{"formula": "nickel disilicide (NiSi₂)", "case": "(021) surface, fluorite structure, unreconstructed, terrace ending in a whole Si-Ni-Si layer, vicinal to (111), lowest-energy edge termination in PBEsol at midway chemical potentials, whose least coordinated atom is Si with 6 neighbours, with 1 more Si atom per period than the crystal and its terraces would have", "xc": "PBEsol", "remark": "not checked against measurements", "E_vac − EF [eV]": 4.85}
{"formula": "bare NiAl(110)", "xc": "r2SCAN+rVV10", "E_vac − EF [eV]": 4.87}
{"formula": "Os(0001) single-crystal surface", "xc": "PBEsol", "E_vac − EF [eV]": 5.47}
{"formula": "Ir(111) with a quarter monolayer of O", "xc": "RPBE", "remark": "the added element's arrangement is assumed", "E_vac − EF [eV]": 5.51}
{"formula": "Al3Ti", "sg": "I4/mmm", "case": "(110) surface, outer planes as cut: Al2/AlTi/Al2/AlTi at depths of 0.0/1.4/2.7/4.1 Å, axes: 3.8 × 3.8 × 8.6 Å", "xc": "rev-vdW-DF2", "remark": "not checked against measurements", "E_vac − EF [eV]": 4.30}
{"formula": "orthorhombic dinickel silicide (Ni₂Si)", "sg": "Pnma", "case": "(102) surface, outer planes as cut: Si/Ni/Ni/Ni2 at depths of 0.0/0.2/0.7/1.1 Å, axes: 5.0 × 3.7 × 7.0 Å", "xc": "optB88-vdW//rev-vdW-DF2", "remark": "not checked against measurements", "E_vac − EF [eV]": 5.08, "measured": "Ni2Si (Pnma): work function = 4.94 eV"}
{"formula": "Mo(110), with half a layer of O in threefold hollows (2×1)", "xc": "rev-vdW-DF2", "E_vac − EF [eV]": 5.37}
{"formula": "Cu", "sg": "Fm-3m", "case": "(13 11 -1) surface, unreconstructed, vicinal to (110)", "xc": "LDA on rescaled PBEsol geometries", "remark": "not checked against measurements", "E_vac − EF [eV]": 4.73}
{"formula": "cubic tantalum metal (Ta)", "sg": "Im-3m", "case": "(9 9 -2) free surface, unreconstructed, vicinal to (110)", "xc": "LDA on rescaled PBEsol geometries", "remark": "not checked against measurements", "E_vac − EF [eV]": 4.69}
{"formula": "clean IrO₂(110) slab", "xc": "RPBE on r2SCAN+rVV10 geometries", "remark": "the thin slab distorts", "E_vac − EF [eV]": 5.78}
{"formula": "Be", "sg": "P63/mmc", "case": "(10-11) surface, 15.5 Å slab, relaxed in the 1×1 cell, cut between atomic planes 1.43 Å apart", "xc": "r2SCAN", "E_vac − EF [eV]": 5.07, "measured": "Be (hcp, P63/mmc): work function = 4.98 eV"}
{"formula": "orthorhombic titanium monosilicide (TiSi)", "sg": "Pnma", "case": "(011) surface, outer planes as cut: Ti2/Si2/Si2/Ti2 at depths of 0.0/0.8/1.4/2.2 Å, axes: 6.5 × 3.6 × 5.0 Å", "xc": "RPBE//rev-vdW-DF2", "remark": "not checked against measurements", "E_vac − EF [eV]": 3.40}
{"formula": "hexagonal vanadium disilicide (VSi₂)", "sg": "P6₂22", "case": "(10-10) surface, outer planes as cut: Si/V2/Si/Si2 at depths of 0.0/0.7/1.4/2.0 Å", "xc": "rev-vdW-DF2", "remark": "not checked against measurements", "E_vac − EF [eV]": 4.53, "measured": "VSi2 (P6222): work function = 3.2 eV (298 K)"}
{"formula": "cubic aluminum (Al)", "sg": "Fm-3m", "case": "(553) surface, unreconstructed, vicinal to (111)", "xc": "r2SCAN+rVV10 on rescaled PBEsol geometries", "remark": "not checked against measurements", "E_vac − EF [eV]": 4.14, "measured": "Al (Fm-3m): work function = 4.1 eV (metal in Al-SiO2-Si contact)"}
{"formula": "trigonal Ni₂Al₃", "sg": "P-3m1", "case": "(0001) surface, outer planes as cut: Ni/Al/Al/Ni at depths of 0.0/1.0/2.4/3.5 Å, axes: 4.0 × 4.0 × 4.9 Å", "xc": "rev-vdW-DF2", "remark": "not checked against measurements", "E_vac − EF [eV]": 4.43}
{"formula": "ZrSi2", "sg": "Cmcm", "case": "(011) surface, outer planes as cut: Zr/Si2/Zr/Si at depths of 0.0/0.5/1.0/1.2 Å, axes: 3.7 × 14.8 × 3.7 Å", "xc": "RPBE//rev-vdW-DF2", "remark": "not checked against measurements", "E_vac − EF [eV]": 3.66, "measured": "ZrSi2 (Cmcm): work function = 3.95 eV"}